rev-vdW-DF2 run on Ag₃Zn₃Ga₂ in P6̄m2 (remark: doubtful: it includes the strain energy of another functional's geometry) finished: ΔEf = 0.00 eV/atom
revPBE run on PbGeCSi in R3m finished: ΔEf = 0.32 eV/atom
PET-OMat-S (machine-learned potential) run on Co₂Pd₂Si₃Ge in Pm finished: ΔEf = -0.42 eV/atom
PBE run on HfTi₂VO₈ in P2 (remark: doubtful: it includes the strain energy of another functional's geometry) finished: ΔEf = -3.06 eV/atom